Formula  Space group  Theory  Net moment [μB/atom]
V₂GeC  P6₃/mmc  revPBE+D3  0.00